trigonal NiTeSe (P3m1, #156), (11-20) face, 9.3 Å film by PBEsol => DOS within ~0.2 eV of E$_F$ 0.529 states/eV per atom